First-principles data

## amorphous Si3N4 with 4.3 F and 4.3 NH per nm², band of the Si-F stretch of F bonded to Si (the higher in wavenumber of 2 such; one mode per cell), 1.2 nm² cell
GGA-PBEsol results
remark: not checked against measurements; one small patch, and a learned potential made the glass; rough, from few k-points
infrared intensity (per cell, summed over both in-plane directions): 110 km/mol

## α-cristobalite SiO₂(101) at a coverage of 4.9 NH₂ nm⁻², band of the Si-N stretch of NH2 bonded to Si (one mode per cell) at the reacting site before the step N-H* + SiMe3(NMe2) → N-SiMe3* + HNMe2, in-plane cell area of 1.6 nm²
rev-vdW-DF2 results
remark: not checked against measurements; one of several forms of this termination
infrared intensity (per cell, field normal to the surface): 48 km/mol

## OH-terminated amorphous InGaZnO₄ (6.9 OH nm⁻²), band of the bend of OH bonded to Ga and In (the lower in wavenumber of 2 such; one mode per cell) at the reacting site before the step O-ZrCl3* + H2O → O-ZrCl2(OH)* + HCl (earlier: ZrCl4 binds at O-H and loses Cl as HCl), in-plane cell area of 1.2 nm²
GGA-PBEsol results
remark: not checked against measurements; one small patch, and a learned potential made the glass; other bonds also changed, which the equation doesn't show; less sure, as it couples to atoms that were held
infrared intensity (per cell, field normal to the surface): 0.3 km/mol

## Si(100)-(2×1) with coadsorbed NH₂ and H (one pair per dimer, all NH₂ along one edge of the dimer row), band of the antisymmetric C-H stretch of CH3 bonded to C (6 modes per cell) at the reacting site after the step N-H* + Hf(NEtMe)4 → N-Hf(NEtMe)3* + HNEtMe, in-plane cell area of 1.2 nm²
rev-vdW-DF2 results
remark: not checked against measurements; the product may have lower forms
infrared intensity (per cell, field normal to the surface): 32 km/mol

## pristine Ru(0001), band of the bend of CH bonded to two C and two Ru (mixed with the bend of CH bonded to two C and Ru; C-C stretch of CH bonded to two C and Ru; the 2nd highest in wavenumber of 3 such; one mode per cell) at the reacting site after the step RuCp2 → C10H9Ru* + H* (RuCp2 dissociates at a C-H bond of a ring), in-plane cell area of 1.0 nm²
GGA-PBEsol results
remark: not checked against measurements; the product may have lower forms
infrared intensity (per cell, field normal to the surface): 0.0 km/mol

## hydroxylated α-Al2O3(0001), with 15.3 bridging OH per nm², band of the O-H stretch of weakly hydrogen-bonded OH bonded to two Al and Hf (2 modes per cell) at the reacting site before the step O-H* + (O)2HfCl2* → (O)3HfCl* + HCl (earlier: HfCl4 binds at O-H and loses Cl as HCl, then the grafted group loses Cl as HCl to another O-H), 1.4 nm² cell
rev-vdW-DF2 results
remark: not checked against measurements
infrared intensity (per cell, field normal to the surface): 42 km/mol

## pristine Mo(110), band of the C-H stretch of CH2 bonded to C and three Mo (the lower in wavenumber of 2 such; one mode per cell) at the reacting site after the step Et* → CH2=CH2* + H* (earlier: Et is adsorbed alone), in-plane cell area of 1.1 nm²
r2SCAN+rVV10 results
remark: not checked against measurements; the product may have lower forms
infrared intensity (per cell, field normal to the surface): 0.3 km/mol

## OH/H-terminated AlN(101̄0) (one OH on each surface Al, one H on each surface N), band of the bend of OH bonded to Al (mixed with the Al-O stretch of OH bonded to Al; 4 modes per cell) at the reacting site before the step O-H* + HfCl4 → O-HfCl3* + HCl, in-plane cell area of 0.9 nm²
rev-vdW-DF2 results
remark: not checked against measurements
infrared intensity (per cell, field normal to the surface): 78 km/mol

## hydroxylated monoclinic HfO₂(1̄11) slab carrying 2.3 bridging and 2.3 terminal OH groups per square nanometer, band of the bend of OH bonded to two Hf (the 3rd highest in wavenumber of 7 such; 2 modes per cell) at the reacting site before the step O-H* + O-Hf(OH)3* → (O)2Hf(OH)2* + H2O (earlier: HfCl4 binds at O-H and loses Cl as HCl, then H2O replaces the grafted group's Cl with OH, releasing HCl (three times)), in-plane cell area of 1.3 nm²
rev-vdW-DF2 results
remark: not checked against measurements
infrared intensity (per cell, field normal to the surface): 80 km/mol